At the harmonic transition-state theory on r2SCAN+rVV10//rev-vdW-DF2 level, the reaction Ru(C6H6)(chd)* → Ru(cyclo[CH2CHCHCHCHCH])(C6H6)* + H* on Ru(0001) precovered with 7.5 NH per nm² (1.59 nm² cell, chd: 1,3-cyclohexadiene) (remark: the same calculation in rev-vdW-DF2 missed its lab check on clean surfaces' barriers; any barrier to entering the layer is left out; may be too fast, as any rise to the separated fragments isn't counted) shows a log10 of the reactive uptake coefficient at 300 °C, excluding site blocking by the layer of -1.9. According to harmonic transition-state theory on optB88-vdW//rev-vdW-DF2, the decomposition of surface-bound Rh(CH2CHCH2)3 to surface-bound Rh(CH2CHCH2)2(CH2CHCH) and H on Rh(111) with 3.8 coadsorbed NH per nm² (periodic surface cell of 1.57 square nanometres) (remark: the same calculation in rev-vdW-DF2 missed its lab check on clean surfaces' barriers; any barrier to entering the layer is left out; may be too fast, as any rise to the separated fragments isn't counted) has a log10 of the reactive uptake coefficient at 300 °C, excluding site blocking by the layer of -1.8. At the harmonic transition-state theory on optB88-vdW//rev-vdW-DF2 level, the reaction MoCp(CO)2(NO)* → Mo(CO)2(NO)* + (Cp)* on Mo(110) precovered with 1.1 (Cp) per nm² (1.75 nm² cell) (remark: the same calculation in rev-vdW-DF2 missed its lab check on clean surfaces' barriers; DFT didn't follow the whole path; may be too fast, as any rise to the separated fragments isn't counted) shows a log10 of the reactive uptake coefficient at 300 °C, excluding site blocking by the layer of 0.0. According to harmonic transition-state theory on r2SCAN+rVV10//rev-vdW-DF2, the reaction O2* → 2 O* on Ir(111) precovered with 1.9 (MeCp) per nm² (periodic surface cell of 1.61 square nanometres) (remark: the same calculation in rev-vdW-DF2 missed its lab check on clean surfaces' barriers; any barrier to entering the layer is left out) has a log10 of the reactive uptake coefficient at 300 °C, excluding site blocking by the layer of 0.0. At the harmonic transition-state theory on rev-vdW-DF2 level, the reaction Cu(dmap)2* → Cu(CH3N(CH3)CH2C(CH3)O)(dmap)* + H* on Al-terminated θ-CuAl2(001) precovered with 3.8 CH3 per nm² (1.83 nm² cell, dmap: 1-dimethylamino-2-propoxide) (remark: this method missed its lab check on clean surfaces' barriers; the barrier may be too high, as the path starts above the reactants' lowest state; the surface itself rearranges; the layer rearranges into a higher form than its reference, and a lower one may exist; the search may have missed a lower arrangement of the layer; may be too fast, as any rise to the separated fragments isn't counted) shows a log10 of the reactive uptake coefficient at 300 °C, excluding site blocking by the layer of 0.0. At the harmonic transition-state theory on RPBE//rev-vdW-DF2 level, the reaction Si3H8* → SiH3SiH2SiH2* + H* on Si-terminated tetragonal MoSi2(112) precovered with 12.1 O per nm² (1.24 nm² cell) (remark: the layer has a lower arrangement that the search missed; the surface itself rearranges; may include a further rebuilding of the surface; any barrier to entering the layer is left out; the saddle is mainly another motion than the bond's breaking) shows a log10 of the reactive uptake coefficient at 300 °C, excluding site blocking by the layer of -16.1. According to harmonic transition-state theory on optB88-vdW//rev-vdW-DF2, breakdown of AlH(CH3)F already adsorbed on Al/Ir-terminated IrAl(110) into AlHF* and CH3* (remark: the same calculation in rev-vdW-DF2 missed its lab check on barriers) has a log10 of the fraction of gas-phase collisions with the surface that lead to reaction at 300 °C of 0.0. At the harmonic transition-state theory on r2SCAN+rVV10//rev-vdW-DF2 level, the reaction HCl* → Cl* + H* on Si-terminated C54-TiSi2(111) precovered with 7.3 Cl per nm² (periodic surface cell of 1.36 square nanometres) (remark: the same calculation in rev-vdW-DF2 missed its lab check on clean surfaces' barriers; the layer has a lower arrangement that the search missed; the surface itself rearranges; counts from the reactant's rearranged layer; the top may be too high, as its layer is in a higher form than the reactant's; may include a further rebuilding of the surface) shows a log10 of the reactive uptake coefficient at 300 °C, excluding site blocking by the layer of -1.7.